Calculated properties

| crystal | symmetry | theory | intrinsic coherence length ξ0 from r²SCAN [nm] | clean-limit London penetration depth (r2SCAN) [nm] | λ⟨ω²⟩ (r2SCAN) [meV²] | logarithmic average phonon frequency ω_log in r2SCAN [meV] |
|---|---|---|---|---|---|---|
| CsC8 | P6/mmm | r2SCAN | 2865 | 60 | 5111 | 43.2 |
| Os2ThGe2 | I4/mmm | r2SCAN | 2613 | 56 | 84 | 11.4 |
| AlMgLi4 | Immm | r2SCAN | 2231 | 46 | 276 | 21.3 |